r²SCAN+rVV10 gives LiBaAl3N4 (space group Cm) a crystallographic density Dx of 4.35 g/cm3, a formation energy with respect to competing phases of 59 meV per atom and an atomization energy per atom of 5.12 eV/atom.
DFT-r2SCAN predicts that ZnHfZrN3 (space group R3m) has a crystallographic density Dx of 8.63 g/cm3, a formation energy with respect to competing phases of 99 meV per atom, an atomization energy per atom of 6.02 eV/atom and a DOS(EF) of 0.14 per eV per atom.
r²SCAN+D4 gives Au5Bi2Sb4 (space group C2/c) a crystallographic density Dx of 11.37 g/cm3, a formation energy with respect to competing phases of 52 meV per atom and a DOS(EF) of 0.41 per eV per atom.
DFT-r2SCAN predicts that W9Tc11Zn3Si37 (space group P4mm) has a crystallographic density Dx of 8.35 g/cm3, a formation energy with respect to competing phases of 44 meV per atom, an atomization energy per atom of 5.68 eV/atom and a DOS(EF) of 0.22 per eV per atom.